Computed values

DFT (r2SCAN) predicts that silicon monophosphide (space group No. 194) has a net magnetic moment μ of 0.00 μB/atom.